SevenNet-0 (machine-learned potential) predicts that Ag2HgGeS2Te2 (space group Fmm2) (remark: doubtful: it relaxed to a cell whose proportions differ from the given one's by over 8%) has a frequency of the lowest Γ-point optical mode (negative values denote imaginary frequencies) of 10.09 cm⁻¹. r2SCAN+rVV10 predicts that Ti2MoSeTe5 (space group Cm) has a density of electronic states g(E) within roughly 0.4 eV on either side of the Fermi level of 0.711 states/eV per atom.